DFT results

formula  symmetry  system  theory  remark  result
Sc5SeS4  Immm  -1% uniaxial strain along [100]  r2SCAN  -  longest distance from S to its first shell of neighbours 2.638 Å; mean transverse strain 0.323 %
C₈H₁₂S₄  #2  external pressure of 1.5 GPa  HSE06+D3  -  longest distance from S to its first shell of neighbours 1.608 Å; change in volume -11.47 %
BaSrHfS₄  #65  +0.5% biaxial strain parallel to (001)  HSE06  -  longest distance from S to its first shell of neighbours 2.576 Å; strain normal to the (001) plane -0.419 %
ordered ZnS₀.₂₅Se₀.₇₅  #38  -0.5% axial strain in the [010] direction  r2SCAN  -  longest distance from S to its first shell of neighbours 2.378 Å; mean transverse strain 0.140 %
C3S8  P-1  -  r2SCAN+D3(BJ)  -  longest distance from S to its first shell of neighbours 2.068 Å
PtNb₂S₄Se₂  #12  +1.2% biaxial strain parallel to (010)  r2SCAN+D3(BJ)  -  longest distance from S to its first shell of neighbours 2.619 Å; strain normal to the (010) plane -0.304 %
B₂S₂O₉  #5  external pressure of 1.5 GPa  HSE06+D3  -  longest distance from S to its first shell of neighbours 1.501 Å; change in volume -4.600 %
PtVMoS₆  #8  external pressure of 4 GPa  r2SCAN+rVV10  -  longest distance from S to its first shell of neighbours 2.491 Å; change in volume -6.584 %
C₄N₅S₃  #2  -1% axial strain in the [010] direction  r2SCAN+D3(BJ)  -  longest distance from S to its first shell of neighbours 1.725 Å
copper silver sulfide  #63  -2% biaxial strain parallel to (001)  r2SCAN  -  longest distance from S to its first shell of neighbours 2.447 Å; strain normal to the (001) plane 1.980 %
C₃₄H₂₂S₄  #12  external pressure of 1 GPa  rVV10  -  longest distance from S to its first shell of neighbours 1.763 Å; change in volume -6.738 %
NbSn3S2Se6  P2/m  -0.5% uniaxial strain along [001]  r2SCAN+rVV10  -  longest distance from S to its first shell of neighbours 2.611 Å; mean transverse strain 0.154 %
C₁₈H₁₄O₂S₂  #2  external pressure of 4 GPa  r2SCAN+D3(BJ)  -  longest distance from S to its first shell of neighbours 1.726 Å; change in volume -15.98 %
Bi₂SO₅  #1  external pressure of 5 GPa  HSE06  -  longest distance from S to its first shell of neighbours 1.525 Å; change in volume -9.068 %
BaTiS4  C2/c  -1% biaxial strain in the (100) plane  r2SCAN  -  longest distance from S to its first shell of neighbours 2.232 Å; strain normal to the (100) plane 0.766 %
C₁₀H₂₀N₆NiO₈S₂  #2  -  rVV10  -  longest distance from S to its first shell of neighbours 1.735 Å
Sc₃SiS₂  #71  -0.5% biaxial strain parallel to (001)  r2SCAN  -  longest distance from S to its first shell of neighbours 2.662 Å; strain normal to the (001) plane 0.301 %
ordered SnS₀.₂Se₀.₈  #12  external pressure of 6 GPa  PBEsol  -  longest distance from S to its first shell of neighbours 2.814 Å; change in volume -8.411 %
MgHg₂S₃  #9  -1.2% axial strain in the [010] direction  HSE06  -  longest distance from S to its first shell of neighbours 2.564 Å; mean transverse strain 0.414 %
PbGe₂SSe₂  #44  external pressure of 2 GPa  r2SCAN  -  longest distance from S to its first shell of neighbours 2.856 Å; change in volume -4.948 %
Cu₂C₃S₃  #2  external pressure of 6 GPa  r2SCAN  -  longest distance from S to its first shell of neighbours 1.735 Å; change in volume -10.84 %
Sn₃SiS₄Se₄  #10  -0.75% biaxial strain parallel to (100)  HSE06+D3  -  longest distance from S to its first shell of neighbours 2.559 Å; strain normal to the (100) plane 0.507 %
ZrSn2S2Se4  Cm  at 1 GPa  HSE06+D3  -  longest distance from S to its first shell of neighbours 2.646 Å; change in volume -4.511 %
bismuth trisulfide  #159  +1.6% biaxial strain parallel to (0001)  HSE06  doubtful: two programs disagree under PBEsol  longest distance from S to its first shell of neighbours 2.962 Å